DFT results

the reaction Ru(Me-amd)* + O* → Ru(CH3NC(CH2)NCH3)* + OH* on Ru(10-11), Me-amd: N,N'-dimethylacetamidinate by rev-vdW-DF2 (remark: this method puts whole depositions too far uphill) → ΔrE for separately adsorbed species 0.25 eV
amorphous WO₃ with 4.1 OH/nm² (model of the native oxide on W), tetrakis(dimethylamido)hafnium adsorbed on a full inhibitor layer of acetic acid (bound by AcOH + OH* → C2H3O2* + H2O; 3.4 per nm²), less one molecule per cell,, 1.46 nm² supercell by transition-state theory on HSE06-D3(BJ)//r²SCAN+rVV10 (remark: not checked against measurements; one patch of a glass that a learned potential made; with estimated vibrations) → Arrhenius Ea for molecular desorption at 250 °C 1.36 eV, log10 of the rate coefficient for molecular desorption in s⁻¹ at 150 °C 6.3, log10 of the rate coefficient for molecular desorption in s⁻¹ at 250 °C 9.4, log10 of the rate coefficient for molecular desorption in s⁻¹ at 350 °C 11.4
clean (110) facet of W, reaction Mo(CO)6 → Mo(CO)5* + CO* at a full inhibitor layer of hexafluoroacetylacetone (enol) (bound by Hhfac → C5HO2F6* + ½ H2; 2.0 per nm²), 1.48 nm² supercell by rev-vdW-DF2//r²SCAN+rVV10 (remark: not checked against measurements; the inhibitors move aside, over an unknown barrier; the top may be a constrained point on the way into the layer) → transition-state energy relative to the separated reactants 0.37 eV, inhibitor-induced shift in transition-state energy (inhibited minus uninhibited surface, each at its best site) 5.21 eV
zinc-blende SiGe, H interstitial defect paired with a vacant Si site, ordered alloy, q = +1 by r2SCAN (remark: such values missed their lab check; one k-point can split like atoms by about 0.3 eV; the frozen core may make Si's shifts 10 to 20% too large) → ΔEB(Si 2p) relative to the perfect crystal (initial state, mean of 3 atoms 3.6 Å from the defect centre) 0.08 eV, ΔEB(Si 2p) relative to the perfect crystal (initial state, mean of 6 atoms 3.9 Å from the defect centre) 0.25 eV, ΔEB(Si 2p) relative to the perfect crystal (initial state, mean of 2 atoms 4.4 Å from the defect centre) 0.12 eV
bare TiN(100) slab, diethyl sulfide adsorbed, 1.16 nm² supercell by r²SCAN+rVV10 → minimum interatomic distance between S of the adsorbed molecule and Ti of the substrate surface 2.68 Å, net Bader charge on the adsorbed molecule -0.03 e
magnesium oxide, Sb on the Mg site, defect charge +3, concentration 1e20 cm⁻³, carrier-phonon scattering not included by r²SCAN + T-matrix and Boltzmann transport (remark: this method missed its lab check on dopants that give free carriers; the defect's scattering is probably a little low) → lattice contribution to thermal conductivity at 300 K including boundary scattering with Lb = 20 nm 15.1 W/mK, lattice contribution to thermal conductivity at 300 K including boundary scattering with Lb = 100 nm 22.2 W/mK, lattice contribution to thermal conductivity at 300 K including boundary scattering with Lb = 1000 nm 29.0 W/mK
amorphous Ga2O3, O atom (neighbours Ga at 1.83 Å (which has 4 O), Ga at 1.92 Å (5 O), Ga at 1.99 Å (3 O); 3.23 Å from the defect) at an O vacancy (charge 0; the missing O was bonded to 3 Ga; nearest metals Ga at 1.6 Å, Ga at 1.6 Å, Ga at 3.0 Å, Ga at 3.1 Å and Ga at 3.8 Å) by HSE06 on r²SCAN geometries (remark: such values missed their lab check; a learned potential made the glass) → ¹⁷O quadrupolar coupling constant C_Q 6.66 MHz, EFG asymmetry parameter η 0.11
amorphous Ta₂O₅ with 4.7 OH/nm², reaction Ru(tmm)(CO)3 → Ru(tmm)(CO)2* + CO (Ru(tmm)(CO)3 = tricarbonyl(trimethylenemethane)ruthenium) at a full inhibitor layer of acetic acid (bound by AcOH + OH* → C2H3O2* + H2O; 3.9 per nm²), less one molecule per cell,, 1.27 nm² supercell by rev-vdW-DF2//r²SCAN+rVV10 (remark: not checked against measurements; from a constrained structure, not a true saddle; one patch of a glass that a learned potential made; the slab has a lower form) → transition-state energy relative to the separated reactants 1.06 eV, activation energy Ea referenced to the adsorbed state 2.07 eV, inhibitor-induced shift in transition-state energy (inhibited minus uninhibited surface, each at its best site) 0.18 eV